[HSE06 on r²SCAN geometries] a-InGaZnO₄ (low density, 5.53 g/cc), O atom (bonded to 3 In; 3.35 Å from the defect) at interstitial H (charge -1; as H on metal; nearest metals Zn at 1.6 Å, In at 2.0 Å, Zn at 3.2 Å, Zn at 3.3 Å and In at 3.7 Å) (remark: such values missed their lab check; a learned potential made the glass; usually not the lowest form at this charge): NQCC C_Q for ¹⁷O = 3.69 MHz